DFT results

At the r2SCAN+rVV10 level, the reaction Si-H* + SiHCl3 → Si-Cl* + SiH2Cl2 (ligand's swap with surface hydrogen) on Si(100)-(2×1):H (one H per dimer atom) (cell area 1.18 nm²) (remark: not checked against measurements) shows an E(pre-reaction complex) − E(surface) − E(gas-phase reactant) of -0.31 eV, a ΔE_rxn (separated reactants → separated products) of 0.03 eV, an energy of the adsorbed products relative to the separated reactants, prior to desorption of -0.24 eV and a ΔE for desorption of the volatile product of 0.26 eV.